Simulation summary

According to DFT-PBE, AgW3 (P2/m) (-3% uniaxial strain along [010]) has a volume of 16.4 Å³ per atom. According to DFT-PBEsol, a nanosheet of PtSnSe4 (+0.5% biaxial strain in its plane) has a mean distance to the nearest neighbour of 2.542 Å, a height between the outermost atoms of 2.984 Å, a shortest distance from Pt to its first shell of neighbours of 2.511 Å and a longest distance from Pt to its first shell of neighbours of 2.513 Å.